Formula	Space group	Theory	Result
intermetallic La<sub>3</sub>Ni<sub>2</sub>RhPt<sub>6</sub>	R-3m, No. 166	DFT (r2SCAN)	calculated bandgap 0.00 eV
strontium mercury cadmium fluoride (SrHg<sub>2</sub>CdF<sub>8</sub>)	I-4m2, No. 119	DFT (r2SCAN)	average net Bader charge per Sr atom 1.72 e; average net Bader charge per Hg atom 1.37 e; average net Bader charge per Cd atom 1.54 e; average net Bader charge per F atom -0.75 e
intermetallic MnFePtGa	Imm2, No. 44	DFT (r2SCAN)	E<sub>f</sub> -0.37 eV atom⁻¹
YbSb₂O₄Cl	No. 123	DFT (r2SCAN)	mean Bader basin volume V<sub>Bader</sub> of Yb 11.7 Å3; mean Bader basin volume V<sub>Bader</sub> of Sb 17.5 Å3; mean Bader basin volume V<sub>Bader</sub> of O 12.6 Å3; mean Bader basin volume V<sub>Bader</sub> of Cl 26.1 Å3